DFT-r2SCAN gives holes trapped by the film itself in a-ZrSiO4 (mean over sites) (remark: the same calculation in HSE06 failed its lab check; a learned potential made the glass) a trap level Et − Ev (+2/+1) of 0.20 eV, a trap level Et − Ev (+1/0) of 0.14 eV and a trap level Et − Ev (+2/0) of 0.17 eV.